Calculated properties

formula & symmetry & system & theory & remark & result \\
\hline
wurtzite Al0.75Sc0.25N with Zn on 8.33% of the cation sites and Ti on 8.33% of the cation sites & - & stress-free, one quasi-random Al28Sc12Ti4Zn4N48 cell, single domain & DFT-PBEsol & the same calculation in r2SCAN+rVV10 missed its lab check & piezoelectric constant d33 26.2 pm/V; piezoelectric constant d31 -9.5 pm/V; piezoelectric constant d15 -2.7 pm/V; piezoelectric constant d33,f of a clamped film (along c) 13.41 pm/V \\
near-interface Si dangling bond backed by three N, Si3N4 on the polar faces of Al0.25Ga0.75N & - & 1.0 Å into the amorphous Si3N4 from interface 2, the N face, (000-1), of Al0.25Ga0.75N against Si3N4, total charge +1, reaction: Si-H + H on an anion → bare Si + H2 & HISS + transition-state theory with a kT/h prefactor & one path at one site in one model; the bonds that change differ from those named; not checked against measurements & log10 of the zero-point-corrected forward rate per second (at 125 °C) -10.5; log10 of the zero-point-corrected forward rate per second (at 400 °C) -0.7 \\
NH2/NH-bearing a-Si3N4 in a rearranged geometry after 0.9 NH2 → F substitutions per nm² & - & simulation cell with a 1.16 nm² cross-section parallel to the surface & r2SCAN+rVV10 & one patch of a glass that a learned potential made & number of broken back bonds in the cell 0.0 \\
Cl_i defect in amorphous In-Ga oxide, cation ratio In:Ga = 1:2 & - & Fermi energy at E_C, chemical potential set by ½Cl2 & HSE06 (relaxed in HSE06) & a learned potential made the glass; not checked against measurements & standard deviation over sites of the formation energy (charge -1) 0.17 eV \\
gas-phase reaction Rh(MeCp)(cod) + NH3 → Rh(NH2)(cod) + MeCpH & - & cod: 1,5-cyclooctadiene & PBE0-D3(BJ) & not checked against measurements & reaction enthalpy at 298 K 206.8 kJ/mol; reaction entropy at 298 K and 1 bar 49 J/(mol K) \\
gas-phase dissociative ionization e⁻ + ZnEt(nBu) → Zn(nBu) + C2H5⁺ + 2 e⁻ & - & - & PBE0-D3(BJ)//ωB97X-D3(BJ) & not checked against measurements & thermochemical threshold energy at 0 K 10.87 eV \\
methylated amorphous SiO2 (a model of SiOCH), with 2.8 Si-CH3 and 1.4 OH per nm² & - & reaction Ru(tmm)(CO)3 → Ru(tmm)(CO)2* + CO (Ru(tmm)(CO)3 = tricarbonyl(trimethylenemethane)ruthenium) at a full inhibitor layer of HCOOH (bound by HCOOH + OH* → CHO2* + H2O; 1.4 per nm²), less one molecule per cell,, 1.45 nm² cell, gas at 10 Pa & transition-state theory on optB88-vdW//r2SCAN+rVV10 & not checked against measurements; one patch of a glass that a learned potential made; the slab may have a lower form; with estimated vibrations & Arrhenius activation energy of desorption of the gaseous product (250 °C) 0.28 eV; log10 of the rate constant of desorption of the gaseous product in s⁻¹ (250 °C) 11.3 \\
Pt & Fm-3m & Zr_Pt–Va_Pt center, ground-state configuration along the migration path & RPBE & a rival form or path lies close; the same calculation in PBEsol missed its lab check & lowest principal value of the elastic dipole (positive if it expands the crystal) -4.0 eV; middle principal value of the elastic dipole (positive if it expands the crystal) -3.6 eV; highest principal value of the elastic dipole (positive if it expands the crystal) -3.6 eV \\
peroxide O-O bond arising from self-trapping of holes (net charge +2) in amorphous In-Ga-Zn-O with [In]:[Ga]:[Zn] = 1:1:2 & - & - & DFT-HSE06 & a learned potential made the glass; not checked against measurements, and a related check on crystals missed & standard deviation over sites at the top of the valence band of the transition level (+2/0) 0.10 eV; standard deviation over sites at the top of the valence band of the transition level above valence band (+2/0) 0.09 eV \\
a-In–Ga–Zn–O with cation ratio In:Ga:Zn = 1:3:2 & - & O atom (bonded to 1 In and 2 Ga; 2.45 Å from the defect) at an O vacancy holding one H (charge +1; as H on metal; the missing O was bonded to 2 In and 1 Ga; nearest metals Ga at 1.8 Å, In at 2.1 Å, In at 2.2 Å, Ga at 3.1 Å and Ga at 3.2 Å) & DFT-r2SCAN & not checked against measurements; a learned potential made the glass; without the cell's charged background, about 0.2 eV higher per unit of positive charge; with the core hole its sign may differ & initial-state O 1s binding-energy shift (relative to its element's mean in the defect-free film) 0.55 eV; initial-state O 1s binding-energy shift (relative to the same atom without the defect) 0.50 eV \\
gas-phase abstraction pathway from TiF4 + H to TiF3 + HF & - & - & ωB97M-V//ωB97X-D3(BJ) & - & Eckart tunneling factor at the highest transition state (100 °C) 1.8; Eckart tunneling factor at the highest transition state (200 °C) 1.4; Eckart tunneling factor at the highest transition state (300 °C) 1.3; Eckart tunneling factor at the highest transition state (400 °C) 1.2 \\
(001)-oriented polar orthorhombic Hf0.5Zr0.5O2 (space group Pca2_1) between short-circuited (110)-oriented tungsten electrodes & - & 8 cation planes thick, ordered alloy, bcc W strained to fit the film, abrupt single-domain model, polarization counted from cubic fluorite, with Nb in place of all the outermost cations and 1/2 O added for each outermost cation at its top interface, polarized away from the top interface & PBEsol on r2SCAN+rVV10 geometries & not checked against measurements & out-of-plane electric field in the film (negative if it opposes the polarization) 0.9 MV/cm \\
amorphous indium gallium oxide (1:5 In:Ga) with one O replaced by N & - & on a host O site, original nearest neighbours Ga (1.82 Å), Ga (1.85 Å) and In (2.13 Å) & DD-PBE0 & a learned potential made the glass; not checked against measurements, and a related check on crystals missed; one site in one model & transition level below conduction band (+1/-1) 1.84 eV; transition level above valence band (+1/-1) 2.38 eV \\
the gas-phase reaction AlH2(NHMe) → AlH3 + HN=CH2 & - & - & CCSD(T)//PBE0-D3(BJ) & not checked against measurements; the saddle lies below the separated products & activation enthalpy at 298 K (one step) 165.0 kJ/mol \\
Mg2 Rh1 & I4/mmm & (101) single crystal, in-plane transport perpendicular to [010], fully diffuse surface scattering (p = 0) & r2SCAN + a Boltzmann size-effect model & not checked against measurements; its bulk resistivity comes from a calculation that missed its lab check & square-wire resistivity at 295 K (5 nm wide) 24.6 μΩ cm; square-wire resistivity at 295 K (10 nm wide) 14.7 μΩ cm; square-wire resistivity at 295 K (20 nm wide) 9.69 μΩ cm \\
cleavage of iodine from surface-bound SiCl3I, with SiCl3 and I both staying adsorbed, on tetragonal MoSi2(112) terminated by silicon & - & - & harmonic transition-state theory on optB88-vdW//rev-vdW-DF2 & the same calculation in rev-vdW-DF2 missed its lab check on barriers & log10 of the forward rate constant in s⁻¹ (200 °C) 8.5; log10 of the forward rate constant in s⁻¹ (300 °C) 9.2; log10 of the forward rate constant in s⁻¹ (400 °C) 9.7; log10 of the backward rate constant in s⁻¹ (300 °C, per site at unit coverages) -4.9; log10 of the reaction probability per collision from the gas (300 °C) -2.4 \\
initially clean TiN(100) with 8.4 F atoms added per nm² & - & recoil ejection of F from the surface, PKA: outermost F with 1 F–Ti bond to the surface, direction: outward normal, cell: 0.71 nm², temperature: 0 K & r2SCAN+rVV10 on r2SCAN geometries & not checked against measurements & frozen-atom removal energy (to take neutral F far away with every atom frozen) 5.86 eV \\
2H-WS2 & - & C_S–C_S center, 2H polytype, at the measured lattice, charge 0, atom: S with 3 W at 2.40 Å, 3.2 Å from the defect & HSE06 ΔSCF on r2SCAN geometries & such values missed their lab check, which had only other elements & core-level S 2p binding-energy shift (relative to the perfect crystal) -0.18 eV \\
Ru(cyclo[CCHCHCHCH])Cp adsorbed on Ru/Si-terminated CsCl-type RuSi(110) & - & - & optB88-vdW//rev-vdW-DF2 & the same calculation in rev-vdW-DF2 missed its lab check & formation energy (against Ru(s), CH4(g) and H2(g)) 10.62 eV \\
porous organosilicate glass (SiCOH) with two methyl groups to three Si (modelled as Si27C18O45H54) & - & reaction Si-O + HBr → Si-Br + H-O of one molecule with one Si-O bond, at one 1.63 Å bond picked for a low product, with the attacked Si bonded to 3 O and 1 C, and the leaving O to 2 Si at an angle of 151° to the bond & PBE0-D3(BJ) on r2SCAN+rVV10 geometries & not checked against measurements; the glass is a bond-switching model & energy of the molecule beside the bond before it reacts (relative to the free gas and the empty glass) -0.38 eV \\
anatase TiO2 with 1 Y for Ti and 1 Cl for O in 8 formula units & - & lowest arrangement found, stress-free, space group P1, the ideal anatase cell's axes a ≤ b & DFT (LDA) & the same calculation in r2SCAN+rVV10 missed its lab check; functionals give different space groups; the cell is polar, so this may be a frozen ferroelectric's response & soft-mode frequency along a 51 cm-1; soft-mode frequency along b 55 cm-1; soft-mode frequency along c 353 cm-1; soft-mode share of the ionic permittivity along a 0.22; soft-mode share of the ionic permittivity along b 0.26; soft-mode share of the ionic permittivity along c 0.24 \\
the reaction H2O* + I* → HI* + OH* on Si-terminated NiSi2(111) & - & - & optB88-vdW//rev-vdW-DF2 & the same calculation in rev-vdW-DF2 missed its lab check; a lower minimum lies just before the saddle; no saddle was found on the path; the top lies below the separated reactants or products & energy of the proposed path's top above the separately adsorbed reactants 0.12 eV \\
TiO2 in the rutile structure with Ti partially replaced by Ga and Sb (1 and 1, respectively, in 8 formula units) & - & lowest-energy config. found, stress = 0, s.g. Imm2, ideal-rutile axes a ≤ b & PBEsol on r2SCAN+rVV10 geometries & not checked against measurements & mean Born effective charge of Ga along a 3.86 e; mean Born effective charge of Ga along b 3.86 e; mean Born effective charge of Ga along c 4.04 e; mean Born effective charge of O along a -2.79 e; mean Born effective charge of O along b -2.79 e; mean Born effective charge of O along c -3.27 e \\
cluster of 6 tungsten atoms on a bare (10-10)-oriented wurtzite ZnO substrate & - & minimum-energy piled-up or vertical arrangement & r2SCAN+rVV10 & - & shortest W-W distance within the cluster 2.32 Å; shortest distance to a surface O atom 2.00 Å; net Bader charge on the cluster 1.82 e; net Hirshfeld spin moment on the cluster 0.1 μB; adhesion energy against the free cluster frozen in this shape (positive if bound) 10.47 eV \\
wurtzite GaN alloyed with Sc at 25% of the cation sites & - & (0001) film, -1% biaxial strain, one Ga36Sc12N48 SQS & DFT (LDA) & not checked against measurements & longitudinal sound speed along c at open circuit 7.44 km/s \\
polar o-ZrO2 with 3.12% of the cations replaced by Mg and 1.56% of the O sites left vacant as compensation & - & (001) film, -2% biaxial strain, one Zr31MgO63 SQS & HSE06 on r2SCAN+rVV10 geometries & not checked against measurements & computed band gap (counting any defect levels) 5.2 eV \\
the reaction SiH2CH2CHCH2* → CH2CHCH2* + SiH2* on Ni-terminated δ-Ni2Si(100) (axes b < a < c) & - & - & harmonic transition-state theory on r2SCAN+rVV10//rev-vdW-DF2 & the same calculation in rev-vdW-DF2 missed its lab check on barriers & log10 of the forward rate constant in s⁻¹ (200 °C) 1.7; log10 of the forward rate constant in s⁻¹ (300 °C) 3.8; log10 of the forward rate constant in s⁻¹ (400 °C) 5.2; log10 of the backward rate constant in s⁻¹ (300 °C, per site at unit coverages) 6.4 \\
amorphous InGaZnO4 of low density (4.75 g/cm³) & - & O atom (bonded to 3 In and 1 Zn; 2.69 Å from the defect) at an O vacancy holding one H (charge -1; as H on metal; the missing O was bonded to 3 In; nearest metals In at 2.0 Å, In at 2.2 Å, In at 2.3 Å, Ga at 3.2 Å and Zn at 3.6 Å) & DFT-r2SCAN & not checked against measurements; a learned potential made the glass; it may ionize in a larger cell; metals trap two of the electrons, and in HSE06 such forms are almost never as stable as charge +1; without the cell's charged background, about 0.2 eV higher per unit of positive charge; with the core hole its sign may differ & initial-state O 1s binding-energy shift (relative to its element's mean in the defect-free film) 0.53 eV; initial-state O 1s binding-energy shift (relative to the same atom without the defect) -0.04 eV \\
reaction [Sn(OH)(H2O)5]³⁺ ⇌ [Sn(OH)2(H2O)4]²⁺ + H⁺ in aqueous solution & - & - & r2SCAN-D4/SMD//B3LYP-D4 with no outer waters and a literature proton hydration energy & the same calculation in ωB97M-V/SMD missed its lab check; the method's mean absolute error on like measurements is 4.0 log units & pKa at 25 °C -13.7 \\
4H-SiC & - & Cr_Si defect, 4H polytype, charge -1, spin 3/2, on the quasi-cubic site of Si, about Cs symmetry, nucleus: Cr with 4 C at 2.00 to 2.03 Å, part of the defect and with the most spin & PBEsol on HSE06 geometries & transition-metal guests' couplings missed their lab check; the orbital term is left out, and may be large & isotropic ⁵³Cr hyperfine coupling a 14.8 MHz; axial ⁵³Cr hyperfine coupling b (A∥ = a + 2b) -3.49 MHz \\
initially bare NiSi(010), in the setting Pnma, whose b is the shortest axis, after adsorbing 7.1 Br per nm² & - & 1.13 nm² cell & r2SCAN+rVV10 & a rebuilt layer, which a real surface needn't reach; the starting surface has a lower form & mean Bader charge before the modification (surface Si bonded to 1 Br of the added atoms) 0.29 e; mean Bader charge after the modification (surface Si bonded to 1 Br of the added atoms) 0.86 e; mean length of the intact back bonds to Ni, Si before the modification (surface Si bonded to 1 Br of the added atoms) 2.365 Å; mean length of the intact back bonds to Ni, Si after the modification (surface Si bonded to 1 Br of the added atoms) 2.306 Å \\
a free-standing (110) film of 6 cation layers cut from tetragonal (P42/nmc) Hf0.5Zr0.5O2 & - & indexed on a 3.6 × 3.6 × 5.2 Å cell, Hf and Zr in alternate planes, with 1 × (O replaced by 2 F) on each face per 26 Å² cell & r2SCAN+rVV10 & not checked against measurements; it may have no barrier to the lower form; only metastable & mean bond length of F bound to 2 cations (at the face with the higher vacuum level) 2.14 Å; mean Bader charge of F bound to 2 cations (at the face with the higher vacuum level) -0.76 e; mean bond length of O bound to 2 cations (at the face with the higher vacuum level) 1.96 Å; mean Bader charge of O bound to 2 cations (at the face with the higher vacuum level) -1.18 e; mean bond length of O bound to 3 cations (at the face with the higher vacuum level) 2.13 Å; mean Bader charge of O bound to 3 cations (at the face with the higher vacuum level) -1.35 e \\